Computed values

When rhombohedral B2 Ba1 O6 Pb1 (R-3) is calculated with r²SCAN shifted to the HSE06 gap, the long-wavelength refractive index is 1.84, the high-frequency dielectric constant ε_∞ is 3.39, the real refractive index (589 nm) is 1.89, the zero-frequency electronic birefringence Δn(0) is 0.110, the birefringence value (Δn) at λ = 589 nm is 0.130 and the V-number is 24.
We ran r²SCAN on orthorhombic cesium indium fluoride (CsIn3F10) (Pmma) and found that its electron effective mass along b is 0.44 m₀, its electron m* (∥ a) is 0.49 m₀ and its c-axis electron effective mass is 0.50 m₀.
When C6H12N2O3 (P-1) is calculated with r²SCAN+rVV10, the H–O nearest-neighbor distance is 0.97 Å, the H–N nearest-neighbor distance is 1.02 Å, the C–H nearest-neighbor distance is 1.09 Å, the C–O nearest-neighbor distance is 1.24 Å and the C–N nearest-neighbor distance is 1.33 Å.
When tetragonal calcium gold oxide (CaAu2O4) (I4_1/a) is calculated with r²SCAN, the hydrostatic pressure coefficient of the energy gap is 16.1 meV/GPa, the calculated V(dE_g/dV) is -1.82 eV, the calculated direct-gap volume deformation potential a_V is -1.71 eV and the B is 113 GPa.
We ran r²SCAN on triclinic sodium mercury palladium fluoride (Na2HgPdF6) (P1) and found that its Pd–F nearest-neighbor distance is 1.96 Å, its Hg–F nearest-neighbor distance is 2.10 Å and its Na–F nearest-neighbor distance is 2.19 Å.
We ran r²SCAN+rVV10 on Bi3B5O12 (Pnma) and found that its in-plane electron mass is 0.79 m₀, its electron effective mass m_n* (density of states) is 2.4 m₀, its effective density of states in the conduction band at 300 K is 9.2e+19 cm⁻³, its energy offset of the second conduction band from the first is 0.00 eV, its hole eff. mass is 3.0 m₀ and its hole effective mass parallel to the layers is 3.1 m₀.
When cubic ordered In0.875Ga0.125P (F-43m) is calculated with r²SCAN+rVV10, the C11 is 103 GPa, the C12 is 56.9 GPa and the C44 is 47.7 GPa.
When Na2LiF3 (Immm) is calculated with r²SCAN, the electron effective mass along b is 0.62 m₀, the electron m* (∥ a) is 0.64 m₀ and the c-axis electron effective mass is 0.65 m₀.
We ran r²SCAN+U+rVV10 on monoclinic lithium titanium bromide (LiTiBr4) (P2/m) and found that its ΔE_hull is 0.0 meV/atom and its mass per unit volume is 4.04 g/cm^3.
When monoclinic Cr1 F6 Hg3 O2 (C2/m) is calculated with HSE, the magnitude of the largest Cr magnetic moment within atomic spheres is 1.64 μB.
We ran r²SCAN on triclinic intermetallic Cu2Au5Al2 (P1) and found that its mean Bader charge on copper atoms is 0.24 e, its mean Bader charge on gold atoms is -0.83 e and its mean Bader charge on aluminum atoms is 1.84 e.
When PbInSnBr5 (C2/c) is calculated with r²SCAN+rVV10, the ⟨V_Bader⟩(Pb) is 25.8 Å^3, the ⟨V_Bader⟩(In) is 33.5 Å^3, the ⟨V_Bader⟩(Sn) is 25.1 Å^3 and the ⟨V_Bader⟩(Br) is 38.9 Å^3.